DFT results

Task: estimate the SCAN result for Ti2V intermetallic (space group P-3m1).
Answer: density of states within about 0.2 eV of the Fermi level 1.801 states/eV per atom and mean Fermi velocity 2.243 10⁵ m/s

Q: What does r²SCAN give for LaTi2In3 (space group P4/mmm)?
A: The density of states within about 0.2 eV of the Fermi level is 0.691 states/eV per atom, the spin polarisation near the Fermi level is 9.57 % and the largest spin moment on one atom is 1.022 μB.

Q: What does PBEsol give for the silver copper antimonide AgCuSb (space group F-43m)?
A: The volume is 19.9 Å³/atom.

Task: estimate the PBEsol result for Mg2Ge4Te2SSe3 (space group Cm).
Answer: hole mass (harmonic mean over directions) 0.661 m_e, shear modulus (Hill average) 25.23 GPa, Young's modulus (Hill average) 63.69 GPa, highest zone-centre vibration of the computed cell 256.1 cm⁻¹, Poisson's ratio (Hill average) 0.262 and longitudinal speed of sound in a polycrystal 3.852 km/s

Q: What does PBEsol give for the scandium gallium aluminum nitride Sc3GaAl2N6 (space group P3m1) (remark: doubtful)?
A: The hole mass (harmonic mean over directions) is 0.887 m_e.

Q: What does r²SCAN give for IrIn2 intermetallic (space group Fm-3m)?
A: The volume is 21.4 Å³/atom.

Q: What does r²SCAN give for YTiWIr2 (space group I-4m2)?
A: The resistivity times mean free path, ρλ (along c) is 17.31 10⁻¹⁶ Ω m².

Task: estimate the r2SCAN+rVV10 result for MoZrSe3Te (space group P3m1).
Answer: density of states within about 0.2 eV of the Fermi level 0.341 states/eV per atom